r²SCAN predicts that Ag6O8SeSi (I41/amd, tetragonal) (300 K) has a κL ∥ a (within one 100 nm grain) of 1.0 W m⁻¹ K⁻¹, a lattice thermal conductivity along the b axis within a single 100 nm grain of 1.0 W m⁻¹ K⁻¹ and an intragranular κ_lat along the c axis (grain size 100 nm) of 1.1 W m⁻¹ K⁻¹.